| Compound | Space group | Case | Theory | Remark | Result |
|---|---|---|---|---|---|
| Sc₃MnAl₃Si₂ | P-62m | (10-10) facet, 17.1 Å slab | hybrid DFT (HSE06) | not the ground state | calculated bandgap 0.0 eV |
| monoclinic Lu2O3 | C2/m | (100) surface, 11.2 Å film | DFT-PBEsol | - | ionization energy 5.3 eV |
| In3GaBi4 | P-43m | - | DFT-PBEsol | - | N(E) within ~0.4 eV of E_F 0.511 states/eV per atom |
| In₂PAs | Cm | (010) facet, 4.2 Å slab | HSE12 | - | calculated bandgap 2.5 eV |
| Cu₂AlGaO₄ | Imm2 | - | DFT (r2SCAN) | - | volume per atom 10 Å^3/atom |
| BaSrZn₂ | R3m | neutral interstitial zinc, 28-atom cell, μ_i = μ_i(pure element) | PET-OMat-S (machine-learned potential) | - | E_f 0.0 eV |
| FeCo₇Ni₂ | P3m1 | - | DFT-PBEsol | - | formation energy 0.0 eV per atom |
| MgPb₆S₇ | C2/m | - | HSEsol | - | calculated bandgap 1.2 eV |
| InGa₅Sb₆ | R3 | arsenic atom occupying an antimony lattice site (site 4 of 4), sublattice concentration 1/24 | DFT (r2SCAN) | - | unit cell dimension a 7.544 angstrom; c-axis length 21.56 angstrom; ⟨d_NN⟩ (dopant site, 4-fold coordination) 2.537 angstrom; volume change per atom -0.919 % |
| Hg₂Mo₂Ni₃Ir | I4mm | - | PET-OMat-S (machine-learned potential) | - | formation energy 0.1 eV per atom |
| Ba4CuAu2Zn | Cm | - | DFT-PBEsol | - | ρ 6.839 g/cm3; mean nearest-neighbour distance 2.997 angstrom; unit cell dimension a 9.107 angstrom; unit-cell edge length b 9.384 angstrom; c-axis length 13.01 angstrom; conventional-cell β 110.5 ° |
| ScCuSSe | C2/m | - | HISS | - | calculated lowest direct bandgap 2.280 eV; orientationally averaged effective hole mass (harmonic average) 0.371 m0 |